Calculated properties

DFT-r2SCAN run on Cd2HfO4 [P4_122, tetragonal] finished: formation energy per atom = -2.31 eV atom⁻¹